First-principles data

Q: What does PBE give for Cd3SSe2 [P3m1]?
A: The ΔH_f is -0.62 eV per atom.

Q: What does r²SCAN+rVV10 give for TaWMo2C4 [P-6m2]?
A: The near-Fermi-level density of states (DOS, window half-width ≈ 0.2 eV) is 0.283 states/eV per atom.

Task: estimate the r²SCAN result for MgSc2NbO6 [R32].
Answer: DOS(E_F) 0.380 states/eV per atom

Q: What does PBEsol give for InAlBi2 [R3m] (-0.8% biaxial strain in the (0001) plane)?
A: The cell volume per atom is 34.4 A^3/atom.

Q: What does SevenNet-l3i5 (machine-learned potential) give for SnSi2C3 [P3m1]?
A: The ΔH_f is 0.37 eV per atom.

Q: What does HSE06 give for LaCo3B4O12 [R32] (+1% biaxial strain in the (0001) plane)?
A: The calculated minimum direct band gap is 3.848 eV.

Task: estimate the PBEsol result for TaVSe5 [Pmc21].
Answer: total magnetic moment per atom 0.11 μB/atom

Q: What does SevenNet-l3i5 (machine-learned potential) give for Sc4Ti3O12 [R-3]?
A: The cell volume per atom is 11.0 A^3/atom.

Task: estimate the PBEsol result for CoFe2 [Fmmm] (-3% biaxial strain parallel to (001)).
Answer: total magnetic moment per atom 2.24 μB/atom

Q: What does r²SCAN give for CdPbSSe [R3m]?
A: The calculated band-gap energy is 0.87 eV.

Q: What does r²SCAN give for Na3AsSe3 [R3c]?
A: The ΔH_f is -0.95 eV per atom.

Q: What does PBE give for Pb2Cd [I4/mmm] (remark: doubtful)?
A: The near-Fermi-level density of states (DOS, window half-width ≈ 0.2 eV) is 0.376 states/eV per atom.

Q: What does r²SCAN give for Zr2AsN2 [I4/mmm] (pressurized to 2 GPa) (remark: without LO-TO splitting)?
A: The top zone-centre optical mode is 727 cm^-1.

Q: What does PBEsol give for Al3P2As [P3m1]?
A: The cell volume per atom is 21.3 A^3/atom.

Task: estimate the PET-OMat-S (machine-learned potential) result for DyY [Pm-3m] (remark: not the ground state).
Answer: cell volume per atom 32.2 A^3/atom

Task: estimate the PBEsol result for MgYGaSnN4 [Pm].
Answer: average distance from the Y site to its 4 nearest neighbors 2.229 Å

Q: What does GLLB-SC give for Ga5AlN6 [P3m1] (+1% [11-20] uniaxial strain)?
A: The electron effective mass is 0.21 mₑ.

Q: What does PBEsol give for Li2TaNbO6 [R-3]?
A: The harmonic average of the effective mass of holes over crystal directions is 1.838 mₑ.

Task: estimate the SevenNet-l3i5 (machine-learned potential) result for Pb3HfTi2O9 [Pmm2] (remark: without LO-TO splitting).
Answer: top zone-centre optical mode 704 cm^-1

Q: What does PBEsol give for K2TaNbO6 [Amm2]?
A: The calculated minimum direct band gap is 1.898 eV.

Task: estimate the LDA result for GaAl2PAs2 [P3m1].
Answer: calculated band-gap energy 1.27 eV

Task: estimate the BLYP result for Zr3CN2 [C2/m] (with the lattice vectors of Ti3CN2).
Answer: near-Fermi-level density of states (DOS, window half-width ≈ 0.4 eV) 0.227 states/eV per atom

Q: What does PBEsol give for NbTiSe4 [Pmn21]?
A: The cell volume per atom is 21.0 A^3/atom.

Task: estimate the PBEsol result for MnPtAgPb [P-42m].
Answer: ΔH_f 0.13 eV per atom

Task: estimate the PBEsol result for InSbOF5 [C2/m].
Answer: minimum first-shell distance around F 1.908 Å and longest center-to-vertex distance in the F coordination polyhedron 2.208 Å

Task: estimate the PBE result for ScAlN2 [Pmc21] (Pm-type order, 67% pairs of dissimilar atoms).
Answer: energy per atom referenced to the P3m1 atomic arrangement -45.71 meV per atom

Task: estimate the PBEsol+D3(BJ) result for diantimony triselenide [Pnma] (+2% biaxial strain parallel to (100)) (remark: doubtful).
Answer: electron effective mass 0.29 mₑ
Experimentally, unstrained Sb2Se3 (Pnma) has an electron mass of 2.2 m_e.

Task: estimate the PBE result for NiFe7 [Cmmm] (with the lattice vectors of NiCu7).
Answer: near-Fermi-level density of states (DOS, window half-width ≈ 0.2 eV) 1.075 states/eV per atom, spin polarisation near the Fermi level -62.76 % and largest single-site spin moment (m_max) 2.637 μ_B

Q: What does r²SCAN give for K4BeP2 [R-3m]?
A: The calculated minimum direct band gap is 1.538 eV.

Q: What does PBEsol give for PbZn4S5 [I-4m2]?
A: The harmonic average of the effective mass of holes over crystal directions is 0.381 mₑ.

Q: What does PBEsol give for a sheet of C (-2% uniaxial strain in its plane, at right angles to a shortest lattice vector) (remark: doubtful: the k-mesh, or the interpolation on it, may be too coarse)?
A: The ΔE vs. the undeformed cell is 10.72 meV per atom and the uniaxial membrane stress (negative in compression) is -6.884 N/m.

Task: estimate the HSE06@PBE result for Ba2CaCl6 [I4/mmm].
Answer: calculated minimum direct band gap 5.996 eV